1. orthorhombic KMnF3 (space group Imma): r²SCAN+U mean Bader basin volume (K) 18.8 Å³, mean Bader basin volume (Mn) 9.6 Å³, mean Bader basin volume (F) 15.0 Å³
2. orthorhombic CuPd2Se2 (space group Ibam): DFT (r2SCAN) mean Bader basin volume (Cu) 11.2 Å³, mean Bader basin volume (Pd) 16.6 Å³, mean Bader basin volume (Se) 19.7 Å³
3. SrLaAg2 (space group P4/mmm): DFT (r2SCAN) mean Bader basin volume (Sr) 22.1 Å³, mean Bader basin volume (La) 24.6 Å³, mean Bader basin volume (Ag) 34.4 Å³
4. Mg6RhIn2 (space group P-62m): DFT (r2SCAN) mean Bader basin volume (Mg) 7.8 Å³, mean Bader basin volume (Rh) 48.1 Å³, mean Bader basin volume (In) 45.4 Å³
5. tetragonal YSn2Bi (space group P4/mmm): r²SCAN+rVV10 mean Bader basin volume (Y) 17.5 Å³, mean Bader basin volume (Sn) 29.2 Å³, mean Bader basin volume (Bi) 32.4 Å³
6. orthorhombic ScCm2TaO7 (space group Imma): DFT (r2SCAN) mean Bader basin volume (Sc) 8.5 Å³, mean Bader basin volume (Cm) 17.0 Å³, mean Bader basin volume (Ta) 8.9 Å³, mean Bader basin volume (O) 13.5 Å³
7. Nb2Mn3Ga (space group C2): DFT (r2SCAN) mean Bader basin volume (Nb) 16.6 Å³, mean Bader basin volume (Mn) 13.6 Å³, mean Bader basin volume (Ga) 15.4 Å³
8. Li13Sn5 (space group P-3m1): DFT (r2SCAN) mean Bader basin volume (Li) 4.0 Å³, mean Bader basin volume (Sn) 54.4 Å³
9. tetragonal Ce2Re3Si5 (space group P4/mnc): DFT (r2SCAN) mean Bader basin volume (Ce) 18.9 Å³, mean Bader basin volume (Re) 19.0 Å³, mean Bader basin volume (Si) 15.0 Å³
10. triclinic C9H3F5O2 (space group P-1): r²SCAN+rVV10 mean Bader basin volume (C) 8.3 Å³, mean Bader basin volume (H) 4.0 Å³, mean Bader basin volume (O) 16.1 Å³, mean Bader basin volume (F) 14.8 Å³
11. K4MgH6 (space group P4/mnc): DFT (r2SCAN) mean Bader basin volume (K) 23.3 Å³, mean Bader basin volume (Mg) 6.1 Å³, mean Bader basin volume (H) 18.6 Å³
12. tetragonal Sr2Al7Ge (space group P4mm): DFT (r2SCAN) mean Bader basin volume (Sr) 19.7 Å³, mean Bader basin volume (Al) 20.9 Å³, mean Bader basin volume (Ge) 34.3 Å³
13. orthorhombic CaBi5 (space group Cmmm): r²SCAN+rVV10 mean Bader basin volume (Ca) 15.4 Å³, mean Bader basin volume (Bi) 33.9 Å³
14. rhombohedral Sc3Ni7Ga2 (space group R-3m): DFT (r2SCAN) mean Bader basin volume (Sc) 11.0 Å³, mean Bader basin volume (Ni) 14.6 Å³, mean Bader basin volume (Ga) 13.8 Å³
15. monoclinic Ba2Pd2Cu (space group C2/c): DFT (r2SCAN) mean Bader basin volume (Ba) 27.1 Å³, mean Bader basin volume (Pd) 25.7 Å³, mean Bader basin volume (Cu) 21.8 Å³
16. hexagonal Th3Ni5 (space group P-62m): DFT (r2SCAN) mean Bader basin volume (Th) 21.9 Å³, mean Bader basin volume (Ni) 16.2 Å³